Simulation summary

We ran r2SCAN + Kubo-Greenwood on PBEsol geometries on randomly distributed substitutional Mn on Mo sites in cubic Mo (Im-3m) (12.0 per 100 host sites, ferromagnetic initial configuration, static lattice, directionally averaged) (remark: functionals differ widely on it; from only two cells; some moments ended antiparallel, which may not be the lowest order; this functional tends to overestimate metals' moments) and found that its residual electrical resistivity of the up-spin subband alone (initial moments taken as spin up) is 100 μΩ cm and its single-spin-channel residual resistivity ρ0 (spin antiparallel to the initial magnetisation) is 34 μΩ cm.